Calculations on Mg3GaC in Pm-3m with DFT-PBEsol yield a heat of formation of 0.14 eV per atom.
Calculations on TaTiSi4 in F222 with MACE-MPA-0 (machine-learned potential) yield a highest zone-center phonon frequency of the computed cell of 372.3 cm^-1 and a mixing enthalpy with respect to Fddd TiSi2 and Fddd TaSi2 of 6.924 meV atom⁻¹.
With DFT-r2SCAN, we obtain for V4CrMn in P4/mmm (remark: without LO-TO splitting) a maximum zone-center phonon frequency (no LO-TO splitting) of 344 cm^-1.
Calculations on BeCN2 in I-4m2 (at 2.5 GPa) with evGW0@PBEsol yield a calculated Eg (direct) of 6.404 eV.